Computed values

At the r²SCAN+rVV10 level, C2H8Br2N4S2Se (P21/c, #14) shows a formation energy of -0.29 eV per atom.
According to r²SCAN, Hf2V2O8(SO4) (Cc, #9) has a hole eff. mass (c direction) of 2.1 m_0 and a hole effective mass along [010] of 4.3 m_0.
At the r²SCAN level, the 193Ir Mössbauer spectrum of ScZrIrPt (F-43m) shows an Ir isomer shift δ (vs. Ir metal) of 1.82 mm/s and an iridium quadrupole splitting Δ of 0.00 mm/s.
At the r²SCAN level, Heusler MgNi2In (Fm-3m) shows an unscreened intraband plasma energy of 6.63 eV, a lowest bulk plasmon energy of 13.74 eV, a plasmonic figure of merit −ε′/ε″ at 633 nm of 0.48, a solar absorptance of an opaque sample of 40 %, a fraction of daylight transmitted by a 10-nm-thick film of 48 % and an average interband contribution to Im(ε) in the 800–2500 nm range of 9.0.
According to r²SCAN, Sc4Pd5In (P4/mmm, #123) has a second-order elastic constant C11 of 160 GPa, a second-order elastic constant C12 of 106 GPa, a second-order elastic constant C13 of 103 GPa, a second-order elastic constant C33 of 163 GPa, a second-order elastic constant C44 of 43.8 GPa and a second-order elastic constant C66 of 53.3 GPa.
According to r²SCAN+rVV10, Y6ZnSb2 (P-62m, #189) has a Sb 5p orbital occupancy per atom of 3.9 and an occupied Sb 5p band center relative to the Fermi level of -3.25 eV.
At the r²SCAN level, Y2NbRh5Ga2 (P4/mbm, #127) shows a Ga 4s orbital occupancy per atom of 1.1, an occupied Ga 4s band center relative to the Fermi level of -7.46 eV, a Ga 4p orbital occupancy per atom of 2.1 and an occupied Ga 4p band center relative to the Fermi level of -3.59 eV.
At the r²SCAN level, FeRhSe4 (P21/c, #14) shows a Fe 3d orbital occupancy per atom of 6.6, an occupied Fe 3d band center relative to the Fermi level of -2.75 eV, a Rh 4d orbital occupancy per atom of 8.0, an occupied Rh 4d band center relative to the Fermi level of -3.35 eV, a Se 4p orbital occupancy per atom of 4.3 and an occupied Se 4p band center relative to the Fermi level of -4.53 eV.